DFT results

A C atom (in C5H5; bonded to H and 2 C; C-C 1.39 to 1.43 Å; one of 2 alike) of reacted NiCp2 (split into C5H5Ni (on N) and C5H5 (on Ti)) on bare TiN(100) (coverage 0.86 per nm²) was studied in r2SCAN ΔSCF on r2SCAN+rVV10 geometries (remark: not checked against measurements; other products may be lower), where its core-level C 1s binding-energy shift (relative to C bonded to 4 H in gaseous CH4, after adding the adsorbate-free surface's work function) equals -4.24 eV, its initial-state part of the C 1s shift (relative to C bonded to 4 H in gaseous CH4, after adding the adsorbate-free surface's work function) equals -0.67 eV and its final-state (screening) part of the C 1s shift (relative to C bonded to 4 H in gaseous CH4, after adding the adsorbate-free surface's work function) equals -3.57 eV.
Within rev-vdW-DF2, the reaction Mo((CH3)3CN)2Cl2* → Mo((CH3)3CN)Cl2* + (CH3)3CN* on Mo(110) precovered with 5.7 CH3 per nm² (1.75 nm² cell) (remark: the barrier may be too high, as the path starts above the reactants' lowest state) is found to have a Mo-N distance in the transition state (breaking bond) of 2.78 Å, a magnitude of the transition state's imaginary frequency (rigid slab) of 76 cm-1, a net Bader charge on the adsorbate in the transition state of -2.17 e and a zero-point correction to the forward barrier of -0.01 eV.
A W_In center in indium gallium zinc oxide InGaZnO4 (space group P2/m) (Ga and Zn ordered in rows, charge +1, spin 1, on the In site with 6 O at a mean 2.19 Å, about C2h symmetry, nucleus: O with 1 Ga at 1.96 Å and 3 In at 2.19 to 2.23 Å, 3.94 Å from the atom with the most spin, mean of 4 alike) was studied in PBEsol on HSE06 geometries (remark: sensitive to the k-mesh), where its isotropic ¹⁷O hyperfine coupling a equals -7.00 MHz, its axial ¹⁷O hyperfine coupling b (A∥ = a + 2b) equals -0.70 MHz, its quadrupole coupling eQVzz/h of ¹⁷O equals -1.38 MHz and its net spin on the atom (in its Voronoi cell) equals 0.009 electrons.
the SrO-terminated (001) surface of tetragonal SrTiO3, bare before adsorbing 9.9 HF per nm² (1.21 nm² cell) was studied in r2SCAN+rVV10 (remark: a rebuilt layer, which a real surface needn't reach; from a provisional projection), where its mean F-Sr ICOHP (added F bonded to 2 Sr) equals -0.94 eV and its mean F-Sr bond order ICOBI (added F bonded to 2 Sr) equals 0.10.
The complex formed by a gallium-for-silicon substitution and a vanadium-for-silicon substitution in 4H-SiC (4H polytype, charge -1, spin 1/2, on the hexagonal site of Si and the quasi-cubic site of Si, about Cs symmetry, nucleus: C with 3 Si at 1.87 Å and 1 V at 1.97 Å, 1.97 Å from the atom with the most spin, mean of 2 alike) was studied in PBEsol on HSE06 geometries, where its isotropic ¹³C hyperfine coupling a equals -13.8 MHz, its axial ¹³C hyperfine coupling b (A∥ = a + 2b) equals 0.81 MHz and its net spin on the atom (in its Voronoi cell) equals 0.000 electrons.
Within r2SCAN+rVV10 on r2SCAN geometries, the recoil ejection of Hf from the surface of rearranged bare m-HfO2 (001) (kick 50° from the outward normal at a random open azimuth to the Hf atom, which has 5 Hf-O bonds to the surface and lies 0.92 Å below the highest atom, 1.06 nm² cell at 0 K) (remark: not checked against measurements) is found to have a frozen-atom removal energy (to take neutral Hf far away with every atom frozen) of 23.56 eV.
Within r2SCAN+rVV10 on rev-vdW-DF2 geometries, an ordered monolayer of the carboxylic acid C8H8O2 (R-COOH → RCOO* + ½ H2, R = benzyl) on adsorbate-free Au(111) surface (3.43 molecules per nm², 1 per cell) (remark: not checked against measurements; without the herringbone reconstruction) is found to have a reaction energy per molecule (from the uncoated surface and the gas, negative if favourable) of -0.36 eV and a work function of the uncoated surface of 5.26 eV.
The Al_Ge–Al_Ge complex in rutile GeO2 (space group P4_2/mnm) (charge -1, spin 1/2, about Cs symmetry, nucleus: Al with 6 O at 1.84 to 1.97 Å, part of the defect, 1.97 Å from the atom with the most spin) was studied in HSE06 (remark: the isotropic part lacks core polarization), where its principal ²⁷Al hyperfine value (smallest in size) equals -13.1 MHz, its principal ²⁷Al hyperfine value (middle in size) equals -15.9 MHz and its principal ²⁷Al hyperfine value (largest in size) equals -16.0 MHz.
zb-GaN:Mg,Sn with Mg on 16.7% and Sn on 16.7% of cation sites (stress-free, one quasi-random Ga32Mg8Sn8N48 cell) was studied in r2SCAN (remark: not checked against measurements), where its energy relative to the wurtzite phase equals 3.9 meV per formula unit.
Within r2SCAN+rVV10 with HSE06 band edges, an O_i center in ordered GeSe0.25S0.75 (space group P-1) (an ordered alloy) (remark: a further charge may be stable; a lower state may be missing) is found to have a highest stable charge of 0.00 e and a lowest stable charge of -2 e.
Within BEEF-vdW on rev-vdW-DF2 geometries, an ordered monolayer of the phosphonic acid C12H24F3O3P (R-PO(OH)2 → RPO3H* + H*, R = 12,12,12-trifluorododecyl, H* on a surface anion) on bare anatase TiO2(101) slab (3.88 molecules per nm², 3 per cell) (remark: not checked against measurements; protons moved, so the layer isn't quite the equation's product) is found to have a reaction energy per molecule (from the uncoated surface and the gas, negative if favourable) of -2.35 eV.
Within HSE06-D3(BJ)//r2SCAN+rVV10 with a ωB97M-V cluster correction, the etch step (*NH)2(*O)SiF + HF(g) + HF(g) → (*NH)2SiF2 + *OH + HF(g) (HF breaking the Si-O back bond, with a second HF as the proton's relay; NH in place of two of the site's O neighbours) on SiO2(101) surface in the α-cristobalite phase with a silanol number of 4.9 OH/nm² (single silanols) (1.63 nm² cell) (remark: r2SCAN+rVV10 missed its lab check on barriers; a higher saddle may lie on the way; the saddle covers only a later part of the step) is found to have an activation barrier (from the adsorbed state) of 2.08 eV and a transition-state energy (relative to the separated reactants) of 0.76 eV.
The Ca_Ga–Fe_Ga complex in wurtzite GaN (space group P6_3mc) (in its lowest form at each charge) was studied in HSEsol (remark: not checked against measurements), where its transition level above valence band (+1/0) equals 0.02 eV, its pressure coefficient of the transition level's height above the valence band (+1/0) equals -5 meV/GPa and its pressure coefficient of the transition level's depth below the conduction band (+1/0) equals 42 meV/GPa.
outward diffusion of O at the Si/Ti-terminated TiSi(210) surface (axes b < c < a, the most weakly bound atom of an adsorbed layer of 5.1 O atoms/nm² (5 per cell), with the others left on the surface, from its most stable site up to 2.15 Å deep to that on the surface) was studied in RPBE on rescaled rev-vdW-DF2 geometries (remark: not checked against measurements; the saddle leads to a state with a displaced host atom), where its overall barrier (without zero-point energy) equals 0.51 eV.
Within r2SCAN, the Mg_Si–Ti_Si complex in beta-Si3N4 (charge -2, atom: N with 1 Si at 1.66 Å, 1 Ti at 1.77 Å and 1 Mg at 1.95 Å, 1.8 Å from the defect) is found to have a Bader charge of N (ground state) of -1.87 e and a change in the Bader charge of N (from the perfect crystal) of 0.44 e.
Within r2SCAN+rVV10, the band of the antisymmetric Si-C stretch of C bonded to four Si (mixed with the rock of SiH3 bonded to C; the lower in wavenumber of 2 such; 2 modes per cell) at the reacting site after the step Si2H6(g) → SiH3* + SiH3* (at the two atoms of one dimer (bare Si and bare C)) on otherwise H-covered Si(001)-2×1 (2.4 nm² cell) (remark: the product may have lower forms; less sure, as it couples to atoms that were held) is found to have a harmonic wavenumber (intensity-weighted mean) of 536 cm-1 and a harmonic wavenumber with D in place of H of 440 cm-1.